## Au₆Mg₃CaLi₂ in #65
optB88-vdW results
remark: doubtful: it includes the strain energy of another functional's geometry
alloy formation enthalpy from the P4/mmm parent compounds CaMgAu₂ and LiMgAu₂: 27.78 meV/atom